Mo5O12 [No. 167] by r²SCAN+U => density 3.47 g/cm³
MnHf(BO3)2 [R-3] by r²SCAN+U => density 5.65 g/cm³, energy above competing phases -1 meV/atom
Ta4Si [No. 5] by r2SCAN => density 14.52 g/cm³, energy above competing phases 88 meV/atom, cohesive energy 7.60 eV/atom, states at Fermi level 0.61 per eV per atom
Ba2Ag4O3 [Cmcm] by r2SCAN => density 7.63 g/cm³, energy above competing phases 45 meV/atom, cohesive energy 3.99 eV/atom, states at Fermi level 0.12 per eV per atom
IrInFeS5 [No. 2] by r²SCAN+rVV10 => density 6.08 g/cm³, energy above competing phases 139 meV/atom, cohesive energy 4.30 eV/atom
Gd2Ca2O5 [No. 12] by r2SCAN => density 6.15 g/cm³, energy above competing phases 54 meV/atom, cohesive energy 6.38 eV/atom
Al12La5 [No. 47] by r2SCAN => density 4.11 g/cm³, energy above competing phases 17 meV/atom, cohesive energy 4.19 eV/atom, states at Fermi level 0.41 per eV per atom
TiZrZn2Te6 [No. 6] by r²SCAN+rVV10 => density 5.95 g/cm³, energy above competing phases 102 meV/atom, cohesive energy 3.61 eV/atom, states at Fermi level 0.06 per eV per atom
CuCoVTiCa [No. 74] by r2SCAN => density 4.77 g/cm³, energy above competing phases 48 meV/atom, cohesive energy 4.17 eV/atom, states at Fermi level 0.76 per eV per atom
Mn3ZnO4 [No. 121] by r2SCAN => density 4.85 g/cm³, energy above competing phases 20 meV/atom, cohesive energy 4.64 eV/atom
rock salt magnesium selenide [No. 225], spin-restricted by r2SCAN => density 4.19 g/cm³, cohesive energy 3.58 eV/atom; vs experiment: MgSe (phase not stated): cohesive energy 662 kJ/mol (heats of formation); MgSe (rock salt, Fm-3m): density 4.21 g/cm³
ScPmSiO5 [No. 2] by r2SCAN => density 4.94 g/cm³, energy above competing phases 23 meV/atom
BeTaB [No. 109] by r2SCAN => density 11.27 g/cm³, energy above competing phases -85 meV/atom, cohesive energy 6.71 eV/atom, states at Fermi level 0.04 per eV per atom
RuLu2O6 [No. 61] by r2SCAN => density 8.26 g/cm³, energy above competing phases 29 meV/atom, cohesive energy 6.12 eV/atom
cristobalite-type boron arsenate by r2SCAN => density 3.63 g/cm³, energy above competing phases -60 meV/atom, cohesive energy 5.23 eV/atom; vs experiment: density 3.64 g/cm³ (tetragonal, 298 K)
Zn2Mg3CaP4 [No. 164] by r2SCAN => density 3.20 g/cm³, energy above competing phases 4 meV/atom, cohesive energy 3.21 eV/atom
Zr5O3 [No. 139] by r2SCAN => density 7.04 g/cm³, energy above competing phases 284 meV/atom, cohesive energy 6.55 eV/atom, states at Fermi level 0.65 per eV per atom
La2Ba3Sb4 [No. 14] by r2SCAN => density 5.66 g/cm³, energy above competing phases 37 meV/atom, cohesive energy 4.07 eV/atom
LiB2C5N [No. 62] by r2SCAN => density 2.14 g/cm³, energy above competing phases 86 meV/atom, cohesive energy 6.68 eV/atom
WBi2O7 [No. 2] by r²SCAN+rVV10 => density 8.48 g/cm³, energy above competing phases 76 meV/atom, cohesive energy 4.99 eV/atom
SbSe3 [No. 139] by r²SCAN+rVV10 => density 6.03 g/cm³, energy above competing phases 186 meV/atom, cohesive energy 2.72 eV/atom, states at Fermi level 0.26 per eV per atom
molybdenum oxydibromide (MoOBr2) [No. 12] by r²SCAN+U+rVV10 => density 4.94 g/cm³, energy above competing phases 46 meV/atom
ordered BiSb1.5P1.5 [No. 2] by r²SCAN+rVV10 => density 6.37 g/cm³, cohesive energy 2.99 eV/atom, states at Fermi level 0.083 per eV per atom
Ba2C3 [No. 12] by r2SCAN => density 4.96 g/cm³, energy above competing phases 37 meV/atom, cohesive energy 5.48 eV/atom